Computed values

Within an optimally tuned hybrid, NaClO4·H2O [C2/c] is found to have a calculated electronic band gap of 10.93 eV.